Calculated properties

Task: estimate the PBE result for a (110) slab of CsCl-type CoFe (10.1 Å film).
Answer: DOS within ~0.2 eV of EF 0.646 states/eV per atom, electron spin polarization in an energy window around EF -48.76 % and highest spin magnetic moment among all atomic sites 2.895 μB

Q: What does revPBE give for PdNi2 in P-3m1?
A: The DOS within ~0.2 eV of EF is 1.675 states/eV per atom, the avg. Fermi velocity vF is 2.502 10⁵ m/s, the electron spin polarization in an energy window around EF is -77.28 % and the highest spin magnetic moment among all atomic sites is 0.751 μB.

Task: estimate the LDA result for a (10-10) slab of copper(II) oxide (CuO) in P63mc (8.1 Å film).
Answer: DOS within ~0.2 eV of EF 1.056 states/eV per atom

Task: estimate the PBEsol result for a (100) slab of TiVO4 in I-4m2 (5.7 Å film).
Answer: DOS within ~0.2 eV of EF 0.295 states/eV per atom, electron spin polarization in an energy window around EF 78.32 % and highest spin magnetic moment among all atomic sites 0.815 μB

Task: estimate the r2SCAN result for a (111) film of RuGe2 (about 14 Å thick, with Ir for the outermost Ge).
Answer: DOS within ~0.2 eV of EF 0.834 states/eV per atom

Task: estimate the LDA result for a (001) slab of rutile-type iridium dioxide (8.0 Å film).
Answer: DOS within ~0.2 eV of EF 0.838 states/eV per atom

Task: estimate the PBE result for FeB4 in Pnnm.
Answer: DOS within ~0.2 eV of EF 0.312 states/eV per atom

Q: What does LDA give for a (100) slab of TiCuAl4 in P4/nmm (4.0 Å film)?
A: The DOS within ~0.2 eV of EF is 0.784 states/eV per atom.